A vacancy on the strontium sublattice (V_Sr) in SnSrTeO6 (P312) was studied in r2SCAN with HSE06 band edges, where its emission linewidth at 300 K for electron capture by the -1 charge state equals 0.71 eV.
Within r2SCAN with HSE06 band edges, interstitial selenium (Se_i) in zincblende ZnSe (F-43m) is found to have an emission linewidth at 300 K for electron capture by the +1 charge state of 0.27 eV.
A vacancy on the oxygen sublattice (V_O) in W2LaRbO8 (C2/m) (4i Wyckoff site with reduced coordinates (0.49, 0, 0.65)) was studied in r2SCAN with HSE06 band edges, where its emission FWHM at 300 K for hole capture in charge state +1 equals 0.68 eV.
Within HSE06, a chlorine atom occupying an oxygen lattice site (Cl_O) in tetragonal perovskite TiBaO3 (crystallographic site 1b, atomic coordinates (0.5, 0.5, 0.04)) (remark: further charges may be stable; By its imaginary polar vibration the perfect crystal would distort at 0 K, and these numbers are for the undistorted form) is found to have an emission FWHM at 300 K for hole capture in charge state 0 of 0.59 eV.
A silicon-on-aluminum antisite (Si_Al) in Al2Si2O7 (C2/c) was studied in r2SCAN with HSE06 band edges, where its emission FWHM at 300 K for hole capture in charge state 0 equals 1.07 eV.
Within r2SCAN with HSE06 band edges, W vacancy in ScWN3 (P21/m) (remark: further charges may be stable) is found to have an emission FWHM at 300 K for hole capture in charge state +1 of 0.53 eV.
Within r2SCAN with HSE06 band edges, interstitial sulfur (S_i) in SnS2 (Fd-3m) (remark: further charges may be stable) is found to have an emission linewidth at 300 K for electron capture by the +1 charge state of 0.38 eV.
Within r2SCAN with HSE06 band edges, a niobium atom occupying a molybdenum lattice site (Nb_Mo) in scheelite-type MoCaO4 (I41/a) (remark: further charges may be stable) is found to have an emission linewidth at 300 K for electron capture by the 0 charge state of 0.68 eV.
A magnesium atom occupying an indium lattice site (Mg_In) in Al7InN8 (Cm) was studied in DD-RSH-CAM (remark: further charges may be stable), where its emission linewidth at 300 K for electron capture by the 0 charge state equals 0.62 eV.
An aluminum atom occupying a germanium lattice site (Al_Ge) in K2GeSe3 (P-1) was studied in r2SCAN+rVV10 with HSE06 band edges (remark: further charges may be stable), where its emission linewidth at 300 K for electron capture by the 0 charge state equals 0.45 eV.
F on O's site in α-MoO3 (Pnma) (site 4c at 0.09 0.25 0.52) was studied in HSE06 (remark: further charges may be stable), where its emission FWHM at 300 K for hole capture in charge state 0 equals 0.55 eV.
Interstitial Se in Mg3HgSe4 (P-43m) was studied in r2SCAN+rVV10 with HSE06 band edges, where its emission linewidth at 300 K for electron capture by the +1 charge state equals 0.31 eV.
Within r2SCAN with HSE06 band edges, a nitrogen atom occupying an oxygen lattice site (N_O) in Mg2OSe (Pmmn) is found to have an emission linewidth at 300 K for electron capture by the 0 charge state of 0.53 eV.
Al vacancy in MgAl2O4 spinel (Fd-3m) was studied in r2SCAN with HSE06 band edges, where its emission linewidth at 300 K for electron capture by the -2 charge state equals 0.77 eV.
A lithium atom occupying a strontium lattice site (Li_Sr) in GaSr3N3 (P63/m) was studied in r2SCAN with HSE06 band edges, where its emission linewidth at 300 K for electron capture by the 0 charge state equals 0.33 eV.
Within r2SCAN with HSE06 band edges, a carbon atom occupying a nitrogen lattice site (C_N) in Mg2SrN2 (P-3m1) is found to have an emission FWHM at 300 K for hole capture in charge state -1 of 0.44 eV.